Formula & Space group & System & Functional & Result \\
\hline
hexagonal NbRh5 & P-62m & - & DFT (PBE) & atomic volume 15 Å³ per atom \\
Al8Ga28N36:As & - & - & HSE06 with charge correction, and PBE+U band edges corrected to HSE06 & trap energy measured from the top of the valence band 0.7011 eV \\
orthorhombic O2Rb2Zn & Ibam & - & DFT (r2SCAN) & calculated E_g (direct) 2.61 eV \\
rhombohedral Cl2PdS6 & R-3m & ISPIN = 1 & vdW-DF3-opt2 & atomic volume 28 Å³ per atom \\